Computed values

compound & space group & method & result \\
\hline
AgGd$_{3}$O$_{6}$ & P$\bar{1}$, no. 2 & r²SCAN shifted to the HSE06 gap & theoretical onset above band gap 0.29 eV; onset of direct absorption at 10 per μm 2.93 eV; direct absorption at 589 nm 0.00 per μm; efficiency of an ideal solar cell 0.5 μm thick by direct absorption 9.2 % \\
Rb2TcCl6 & I4/mmm & r²SCAN+rVV10 & theoretical least direct gap 2.12 eV \\
Sc4FeZn & C2/c & r2SCAN & mean Bader charge (Sc) 1.14 e; mean Bader charge (Fe) -2.36 e; mean Bader charge (Zn) -2.20 e \\
NiMn$_{2}$Ti$_{3}$P$_{6}$O$_{24}$ & R3, no. 146 & r²SCAN+U & bulk modulus 132 GPa \\
BaAu3Si2 & C2/m & r2SCAN & mean interband ε2 from 800 to 2500 nm 19 \\
Zn$_{2}$Sc$_{3}$ & P4/mmm, no. 123 & r2SCAN & unscreened plasma energy of free electrons 3.43 eV; least unscreened plasma energy over polarisations 2.33 eV; lowest plasmon 13.28 eV; sunlight absorbed by an opaque piece 48 %; daylight through a 10 nm film 31 %; width of hyperbolic range 0.00 eV \\
V$_{2}$YGe$_{2}$ & I4/mmm, no. 139 & r2SCAN & field gradient Vzz (Y) -4.40 ×10²¹ V/m²; field gradient's asymmetry (Y) 0.00; field gradient Vzz (V) 0.63 ×10²¹ V/m²; field gradient's asymmetry (V) 0.00; quadrupole coupling size (V) 0.793 MHz; highest NQR line (V) 0.170 MHz \\
Al$_{11}$CoY & C2/m, no. 12 & r2SCAN & volume 16.3 Å³/atom \\
NiTa$_{2}$B$_{2}$ & Immm, no. 71 & r2SCAN & colour CIELAB (L*) 74; colour CIELAB (a*) 3; colour CIELAB (b*) 1; colour CIELAB (C*) 3 \\
CaGeIrO$_{5}$ & C2/c, no. 15 & r2SCAN & energy above hull 50 meV/atom; cohesive energy 5.30 eV/atom; density 6.60 g/cm³; formation energy with spin-orbit coupling -1.909 eV/atom \\
AuLaO$_{3}$ & Pbcm, no. 57 & r2SCAN & bulk over shear modulus 2.28; longitudinal sound speed 4.67 km/s; transverse sound speed 2.46 km/s; mean sound speed 2.75 km/s; Debye temperature 331 K; minimum lattice thermal conductivity 0.87 W/(m K) \\
PtIr & P4/nmm, no. 129 & r2SCAN & mean Bader basin volume (Ir) 14.1 Å³; mean Bader basin volume (Pt) 15.4 Å³ \\
half-Heusler CoMnSb & - & r2SCAN & site moments (Mn) 3.68 μB; site moments (Co) -0.52 μB; site moments (Sb) -0.05 μB \\
Ag$_{5}$Co$_{2}$La$_{4}$ & P2/m, no. 10 & r2SCAN & mean Bader charge (La) 1.35 e; mean Bader charge (Co) -0.84 e; mean Bader charge (Ag) -0.75 e \\
Cs$_{2}$B$_{12}$Br$_{12}$ & R$\bar{3}$, no. 148 & r²SCAN+rVV10 & gap slope with pressure -6.3 meV/GPa; theoretical gap slope with log volume 0.07 eV; theoretical least direct gap slope with log volume 0.07 eV; hydrostatic bulk modulus 10.4 GPa \\
cubic Laves phase Co$_{2}$Zr & - & r2SCAN & states at the Fermi level 0.63 per eV per atom \\
Au8Sn & Immm & r2SCAN & elastic constant (C44) 6.9 GPa; elastic constant (C55) 14.8 GPa; elastic constant (C66) 13.8 GPa \\
Pd$_{8}$AsTe$_{2}$ & C2/m, no. 12 & r2SCAN & width of hyperbolic range 0.00 eV; mean interband ε2 from 800 to 2500 nm 33 \\
C$_{18}$H$_{16}$N$_{4}$Pt & C2/c, no. 15 & r²SCAN+rVV10 & electrons per atom (filled shells, N 2p) 3.6; band centre from the valence band top (filled shells, N 2p) -3.25 eV; electrons per atom (filled shells, H 1s) 0.7; band centre from the valence band top (filled shells, H 1s) -5.26 eV; electrons per atom (filled shells, Pt 5d) 8.3; band centre from the valence band top (filled shells, Pt 5d) -2.56 eV \\
BaPd4Ga4 & I4/m & r2SCAN & energy of formation -0.67 eV/atom \\
CaCo2SiP & I4mm & r2SCAN & volume 14.3 Å³/atom \\
InHg$_{2}$RbCl$_{8}$ & P$\bar{1}$, no. 2 & r²SCAN+rVV10 & electrons per atom (filled shells, In 5p) 1.4; electrons per atom (filled shells, Cl 3p) 5.5; band centre from the valence band top (filled shells, Cl 3p) -1.47 eV \\
V$_{3}$Ga$_{2}$O$_{8}$ & C2/c, no. 15 & r²SCAN+U & bulk over shear modulus 2.39; longitudinal sound speed 7.27 km/s; transverse sound speed 3.77 km/s; mean sound speed 4.21 km/s; Debye temperature 568 K; minimum lattice thermal conductivity 1.7 W/(m K) \\
Cu$_{3}$Pt$_{4}$B$_{3}$ & I$\bar{4}$3d, no. 220 & r2SCAN & energy of formation -0.21 eV/atom \\